First-principles data

Q: What does DFT-r2SCAN give for a neutral vacant Te site (site 1 of 5) in Cd₂Hg₄STe₅ (P3m1) (supercell of 36 atoms) (remark: doubtful: the cell, or its vacuum, may be too small for this result)?
A: The mean outward relaxation of the nearest neighbours around the defect is -0.229 angstrom and the maximum host-atom displacement Δr_max is 2.610 angstrom.

Task: estimate the DFT (LDA) result for the (010) surface of BaMgSi (Pnma) (9.5 Å film).
Answer: CBM depth below vacuum 2.96 eV

Task: estimate the WC result for Sn substituting for Al in SrAlSi2 (P-3m1) (25% Sn).
Answer: density of states N(E) averaged over approximately E_F ± 0.4 eV 0.300 states/eV per atom

Q: What does DFT-HSE06 give for the KLi₂LuSb₂(112̄0) surface (P3̄m1) (6.9 Å thick)?
A: The γ_surf is 0.51 J/m^2.

Q: What does GW (G0W0@r²SCAN) give for Al substituting for In (site 1 of 7) in In₇GaSe₅S₃ (P3m1) (with 4.76% aluminum)?
A: The calculated largest energy gap near the Fermi level is 1.439 eV and the calculated energy separation between the highest filled and lowest empty states is 1.439 eV.

Q: What does DFT-PBEsol give for Lu6AsS4 (Cmcm)?
A: The density of states N(E) averaged over approximately E_F ± 0.4 eV is 0.502 states/eV per atom.

Task: estimate the DFT-HSE06 result for Cs₂GeI₄ (I4/mmm).
Answer: calculated direct band gap 1.479 eV

Q: What does DFT-PBEsol give for the (101) face of copper sulphate (CuSO₄) (P4̄2c) (3.9 Å thick)?
A: The CBM depth below vacuum is 6.87 eV.

Task: estimate the DFT-r2SCAN result for the Co₃PtNi₂(110) surface (C2/m) (9.7 Å thick).
Answer: γ_surf 2.40 J/m^2

Task: estimate the DFT (LDA) result for the (11-20) surface of YCuSi (P63/mmc) (8.2 Å film) (remark: doubtful: it includes the strain energy of another functional's geometry).
Answer: γ_surf 1.81 J/m^2

Q: What does r²SCAN+rVV10 give for GeSbTe3 (R3m)?
A: The cell length a is 4.097 angstrom, the unit cell dimension c is 31.08 angstrom, the mass per unit volume is 6.365 g/cm3, the mean NN distance is 2.925 angstrom and the average layer spacing d_avg is 10.36 angstrom.

Q: What does DFT-r2SCAN give for Ti₆Cu₄In₃Pb₃ (Amm2)?
A: The volume per atom is 17.9 A^3/atom.